## HfTa2TiO8 (P2/m, No. 10), at a pressure of 7.5 GPa
PBEsol+SOC results
near-Fermi-level density of states (DOS, window half-width ≈ 0.4 eV): 0.414 states/eV per atom
largest local spin magnetic moment μ_spin: 0.750 μ_B
magnitude of the largest atomic orbital magnetic moment: 0.043 μ_B

## AlGa5N5As (P3m1), at 6 GPa
MS-PBEl results
remark: doubtful: the k-mesh, or the interpolation on it, may be too coarse
near-Fermi-level density of states (DOS, window half-width ≈ 0.4 eV): 0.098 states/eV per atom

## NbCo2 (P63/mmc, No. 194), -1.6% isotropic strain within the (0001) plane
HISS results
remark: doubtful: the run may have ended in a false, metastable or unconverged electronic or spin state
near-Fermi-level density of states (DOS, window half-width ≈ 0.4 eV): 0.383 states/eV per atom
electron spin polarization in an energy window around EF: 13.88 %
largest local spin magnetic moment μ_spin: 2.033 μ_B

## Au8AgSn2 (C2/m, No. 12), uniaxial strain ∥ [100]: -1.5%
DFT-PBEsol results
near-Fermi-level density of states (DOS, window half-width ≈ 0.4 eV): 0.296 states/eV per atom
elastic strain energy: 0.777 meV per atom
uniaxial tensile stress (negative in compression): -0.929 GPa